Computed values

the reaction C2H4* → CH2CH* + H* on Ru/Si-terminated CsCl-type RuSi(110) | rev-vdW-DF2 (remark: not checked against measurements) | reaction energy E_rxn, non-interacting separate adsorbates 0.30 eV
polar o-HfO2 with 12.5% of the cations replaced by Lu and 3.12% of the O sites left vacant as compensation, no applied stress, one SQS realization with cell contents Hf28Lu4O62 | r2SCAN+rVV10 (remark: not checked against measurements) | cell length a 5.231 Å | lattice constant b 5.045 Å | c-axis length 5.094 Å
a-InZnO (In:Zn = 1:5), 78 O atoms, sample 2, generated by quenching, no defect introduced | r2SCAN (remark: not checked against measurements; a learned potential made the glass) | initial-state σ(ΔE_B) of O 1s across atoms 0.33 eV | minimum initial-state ΔBE(O 1s) referenced to the average BE -0.77 eV | highest initial-state O 1s core-level shift (CLS) with respect to the atoms' mean binding energy 0.79 eV
gas-phase dissociative ionization e⁻ + SeCl(NHMe) → SeCl⁺ + NHMe + 2 e⁻ | B2GP-PLYP-D3(BJ)//ωB97X-D3(BJ) (remark: not checked against measurements) | thermochemical threshold E_th(0 K) 11.76 eV
third transition state in the aqueous cleavage of the B-O bond of B(OH)2-OSi(OH)3 (a cluster model of borosilicate glass) by two HF, 3 further explicit waters, etchant at 1 mol/L, its parts already together, associative path; at this point: B-O breaks and 3 H transfers | ωB97M-V/SMD//B3LYP-D4 | B-O Wiberg bond order (bond to the leaving group) 0.28 | partial charge on the central B from IAO population analysis 1.01 e | IAO atomic charge on the departing O atom -0.83 e
all-amorphous SiO2-on-InGaZnO4 stack, added F atom (bonded to 1 Zn at 1.92 Å and 1 In at 2.16 Å with an angle of 143°; 1.4 Å into the amorphous InGaZnO4 from the interface) at an O vacancy with added 2 F (charge 0; 1.3 Å into the amorphous InGaZnO4 from the interface) in a stack | r2SCAN ΔSCF on HSE06 geometries (remark: atoms' shifts narrowly missed their lab check; one small model of the interface) | E_CL(F 1s) − E_VBM(a-InGaZnO4) on a binding-energy scale calibrated to one measured line 682.92 eV
GaN, chromium incorporated on the gallium sublattice, charge 0, spin 3/2, about C1 symmetry, nucleus: Ga with 4 N at 1.94 to 1.95 Å, 3.21 Å from the atom with the most spin | PBEsol on HSE06 geometries (remark: the isotropic part lacks core polarization) | A_iso(⁶⁹Ga) 50.5 MHz | axial hyperfine coupling constant b of ⁶⁹Ga (with A∥ = a + 2b) 1.47 MHz
monoclinic HfO2(-111) hydroxylated to 2.3 bridged and 2.3 terminal OH groups/nm², C atom (in C8H11O2Si; bonded to H and 2 C; one of 5 alike) of the adsorbed product of the step O-H* + SiPh(OMe)3 → O-SiPh(OMe)2* + MeOH, θ = 0.76 nm⁻² | r2SCAN+rVV10 (remark: the product may have lower forms) | d(C–H) 1.08 Å | carbon–carbon bond length 1.39 Å | height z (z = 0 at the top heavy atom of the adsorbate-free surface) 4.4 Å
α-Al2O3 (surface orientation (0001), no adsorbates), ordered monolayer of the sulfonic acid C12H26O3S (R-SO3H → RSO3* + H*, R = dodecyl, H* on a surface anion), 2.56 × 10¹⁴ molecules/cm², 1 per cell | rev-vdW-DF2 (remark: this kind of calculation missed its lab check; such tilts were far too large) | tail-group tilt (from surface normal) 63 deg
diffusion of Cl along the coincidence interface between Cu(111) and N-terminated TiN(111), surface cell ratio 4:3, misorientation 30°, ε1 = -2.4% and ε2 = -2.4% in TiN | PBEsol (remark: the same calculation in r2SCAN missed its lab check; an idealized interface) | relative energy of substitutional Cl, referenced to the most stable Cl state there 0.00 eV | E(Cl_Cu + V_Cu pair) − E(most stable Cl state there) 0.02 eV
AlI adsorbed on Mo(110) | rev-vdW-DF2 | change in zero-point energy upon adsorption 0.03 eV | Bader charge on the adsorbate (net) 0.03 e | adsorption-induced work function shift Δφ for a surface area of 1.12 nm² per adsorbate -0.39 eV | highest adsorbate normal-mode frequency (harmonic approximation) 249 1/cm
sinoite (Si2N2O), vacancy–aluminum complex (v_{N}–Al_{Si}), charge +1, spin 1/2, about C1 symmetry, nucleus: Al with 1 O at 1.67 Å and 2 N at 1.78 Å, part of the defect, 3.67 Å from the atom with the most spin | HSE06 (remark: this charge is never the stable one; not fully relaxed) | ²⁷Al quadrupolar coupling constant 30.6 MHz | η_EFG 0.05 | net spin within the atom's Voronoi cell 0.016 electrons | N_d↑ − N_d↓ in the atom's PAW sphere 0.001 electrons
α-quartz SiO2(0001) after exchange of 2.8 O/nm² for Cl at a Cl:O ratio of 2:1, starting from the bare siloxane termination, removal of one surface atom as SiCl4(g), simulation cell with a 1.44 nm² cross-section parallel to the surface | HSE06//r2SCAN+rVV10 (remark: not checked against measurements; a rebuilt layer, which a real surface needn't reach; an upper bound) | energy required for removal at the least strongly held site found, any ligands being taken from the surface 0.13 eV
the hcp Ti(0001) / Al-terminated θ-CuAl2(110) junction, listed from the bottom up, matched at 3:1 surface cells, strained by up to 3%, close-packed rows parallel | r2SCAN + Landauer transport (remark: this method missed its lab check on sharp joins of pure metals; an idealized interface; may not be converged) | AR 7.98 fΩ m² | 1 − T̄ for electrons incident from the lower Ti (T̄ = mean transmission probability) 84.3 % | mean electron reflection probability for incidence from the upper CuAl2 88.0 % | Landauer–Büttiker conductance per unit area 0.1079 ×10¹⁵ S/m²
10-cation-layer free-standing (110) slab of NaCl-type MgO (Fm-3m), (2×2) surface cell of 50 Å², 2 NH3 adsorbed per side | LDA on r2SCAN+rVV10 geometries (remark: not checked against measurements) | surface formation energy (mean of both faces, relative to the crystal and free NH3 at 0 K) 1.18 J/m2 | energy relative to the bulk rock salt (Fm-3m) phase and free NH3 at 0 K 183.0 meV per cation | E_ads per NH3 on the clean slab (negative if exothermic) -2.117 eV
gas-phase reaction CHCl3 → CHCl2 + Cl | CCSD(T)//PBE0-D3(BJ) | bond-breaking enthalpy at 298 K 305.0 kJ/mol
near-interfacial V_O defect containing 2 added H atoms, a-Al2O3 on a-SiO2, within non-crystalline Al2O3, 1.2 Å from interface no. 1 | TASK (remark: one site in one model; a metastable level in HSE06; the passivant doesn't stay bonded at the defect; includes a wider rearrangement of the stack; an unsure charge correction; the same calculation in HSE06 missed its lab check) | Fermi level above the amorphous Al2O3 VBM at which charge states +4 and +3 have equal formation energy 3.00 eV | Fermi level above the amorphous Al2O3 VBM at which charge states +3 and +2 have equal formation energy 1.28 eV
interstitial Li in amorphous MgAl2O4, charge state q = +1, electron chemical potential at midgap, average over the cells' most stable sites | r2SCAN+rVV10 on r2SCAN geometries (remark: not checked against measurements; a learned potential made the glass) | formation energy with μ_Li = E(bulk Li) -2.07 eV | solution energy (atomic Li reference) -3.69 eV
anatase TiO2, nitrogen incorporated on the oxygen sublattice, charge 0, spin 1/2, about C2v symmetry, nucleus: O with 3 Ti at 1.92 to 2.00 Å, 4.07 Å from the atom with the most spin | HSE06 (remark: this charge is never the stable one) | ¹⁷O HFC principal value A_ii (lowest in magnitude) 1.34 MHz | ¹⁷O A-tensor eigenvalue of intermediate magnitude 1.54 MHz | largest-magnitude principal value of the ¹⁷O hyperfine tensor 1.71 MHz | A_iso^core(¹⁷O) -0.18 MHz
Zr (P6_3/mmc), Ta solute atom at an Zr lattice site near the I2 SF on (0001) | r2SCAN | nearest-neighbour distance of Ta at the site closest to the fault plane 3.128 Å | Ta nearest-neighbour distance far from the fault plane 3.131 Å | defect relaxation volume away from the fault, in the bulk-like region -6.1 Å³
4H-SiC, nitrogen–carbon complex (N_{i}–C_{i}), 4H polytype, charge 0, spin 1/2, about C1 symmetry, nucleus: C with 4 Si at 1.82 to 1.91 Å, 2.83 Å from the atom with the most spin | r2SCAN on HSE06 geometries (remark: this charge is never the stable one) | net spin within the atom's Voronoi cell 0.037 electrons
clean Si(100)-p(2×2) surface with asymmetric dimers, N atom (in C4H13N2Si; bonded to 2 C and Si, and to Si of the surface) of reacted SiH(NMe2)3 (split into C4H13N2Si (on Si) and C2H6N (on Si)), θ = 0.85 nm⁻² | r2SCAN on r2SCAN+rVV10 geometries (remark: other products may be lower) | ground-state q_Bader(N) -1.59 e | Bader atomic charge q(N) in the core-hole final state, hole charge counted -1.39 e | screening electrons gained by the adsorbate with the core hole (Bader count, which overstates charge transfer) 0.35
Se adsorbed on free-standing monolayer 1T-SnSe2 | HSE06 (remark: not checked against measurements) | formation energy for q = 0 with μ_Se = E(bulk Se) 0.83 eV | E_form of the neutral defect, Sn-rich 1.44 eV | E_form of the neutral defect, Se-rich 0.83 eV
amorphous In-Ga-Zn oxide (In:Ga:Zn = 1:1:4), O atom (neighbours Zn at 1.87 Å (which has 4 O), Zn at 1.89 Å (4 O), Zn at 1.89 Å (5 O); 1.98 Å from the defect) at an O vacancy (charge +2; the missing O was bonded to 1 Ga and 3 Zn; nearest metals Zn at 1.8 Å, Zn at 2.3 Å, Zn at 2.3 Å, Ga at 2.3 Å and Ga at 3.2 Å) | r2SCAN ΔSCF (remark: not checked against measurements; a learned potential made the glass; includes a lasting rearrangement of the glass; without the cell's charged background, about 0.2 eV higher per unit of positive charge) | O 1s core-level binding energy shift relative to the O average in the defect-free film -0.69 eV